Simulation summary

formula & case & method & remark & initial-state Zn 1s core-level shift (CLS) from the mean Zn binding energy in the defect-free film [eV] & initial-state Zn 1s core-level shift (CLS) from the same atom's binding energy in the pristine structure [eV] \\
\hline
a-GaZnO (Ga:Zn = 1:5) & Zn atom (bonded to 4 O; 3.69 Å from the defect) at an O vacancy (charge +2; the missing O was bonded to 4 Zn; nearest metals Zn at 2.1 Å, Zn at 2.6 Å, Zn at 2.7 Å, Zn at 2.8 Å and Zn at 3.4 Å) & DFT-r2SCAN & not checked against measurements; a learned potential made the glass; without the cell's charged background, about 0.2 eV higher per unit of positive charge; with the core hole its sign may differ & 0.18 & 0.12 \\